Calculated properties

| compound | space group | system | theory | remark | ionization energy [eV] |
|---|---|---|---|---|---|
| HgZnSeTe | Pmn21 | (110) surface, 7.7 Å film | WC | - | 5.39 |
| LaYGeSe(11-20) surface | R3m, no. 160 | 8.4 Å thick film | r²SCAN+SOC | - | 3.45 |
| ordered In<sub>0.25</sub>Ga<sub>0.75</sub>Se<sub>0.875</sub>S<sub>0.125</sub> | Cm, no. 8 | atomically thin sheet, layer count 2 | rVV10 | doubtful | 5.58 |
| RbSnInCl<sub>6</sub>(11-20) surface | P312, no. 149 | 14.1 Å thick film | MS1 | - | 6.88 |
| ordered PbSe<sub>0.5</sub>Te<sub>0.5</sub>(100) surface | Pmn2<sub>1</sub>, no. 31 | 6.8 Å thick film | HISS | - | 4.98 |
| Zn<sub>2</sub>OS(110) surface | I-42d, no. 122 | 5.2 Å thick film | rMS-RPBEl | - | 5.86 |
| AcPtI | - | sheet | r²SCAN+rVV10 | - | 4.98 |
| InPbClI2 | Cmcm | sheet, 2 layers | hybrid DFT (HSE06) | - | 5.82 |
| CdI2-type CaI<sub>2</sub> | P-3m1, no. 164 | atomically thin sheet, layer count 4 | MGGAC | - | 7.37 |
| BiSb<sub>3</sub>SeTe<sub>5</sub> | Cm, no. 8 | atomically thin sheet, thickness 1 layer | DFT-LDA | doubtful | 5.08 |
| Bi<sub>2</sub>In<sub>3</sub>SbTe<sub>9</sub> | Cm, no. 8 | atomically thin sheet, layer count 2 | DFT-LDA | doubtful | 5.29 |
| BeCN<sub>2</sub>(100) surface | I-4m2, no. 119 | 11.8 Å thick film | hybrid DFT (HSE06) | - | 6.86 |
| Cd3HgS2Se2 | R3m | (11-20) surface, 10.5 Å film | DFT (r2SCAN) | - | 5.95 |
| HfVO<sub>4</sub>(100) surface | C2/m, no. 12 | 18.1 Å thick film | DFT (r2SCAN) | - | 5.16 |
| Hg<sub>2</sub>ZnTe<sub>3</sub>(100) surface | I-4m2, no. 119 | 11.2 Å thick film | r²SCAN+D3(BJ) | - | 5.07 |
| WMoSSe3 | P21/m | sheet, 1 layer | rVV10 | doubtful | 5.63 |
| MgZrN<sub>2</sub>(110) surface | I4<sub>1</sub>/amd, no. 141 | 11.0 Å thick film | r²SCAN+rVV10 | - | 4.02 |
| CsScS<sub>2</sub>(11-20) surface | P6<sub>3</sub>/mmc, no. 194 | 7.7 Å thick film | r²SCAN+rVV10 | - | 4.45 |
| FrPbBi | Imm2 | (010) surface, 10.8 Å film | hybrid DFT (HSE06) | - | 3.53 |
| YI<sub>3</sub> | - | substitutional hafnium on the yttrium site (Hf<sub>Y</sub>) in a sheet, 1 in every 8 substituted | vdW-DF-cx | - | 3.92 |
| SrHOBr(010) surface | C2/m, no. 12 | 4.2 Å thick film | hybrid DFT (HSE06) | - | 7.09 |
| Mg<sub>3</sub>Zn<sub>3</sub>S<sub>5</sub>Se(010) surface | Cm, no. 8 | 11.8 Å thick film | DFT (r2SCAN) | - | 6.33 |
| KLiS(100) surface | P4/nmm, no. 129 | 12.8 Å thick film | HISS | - | 4.96 |
| ferruccite (NaBF<sub>4</sub>) | Cmcm, no. 63 | (100)-oriented surface, 6.8 Å thick film | r²SCAN+D4 | - | 9.93 |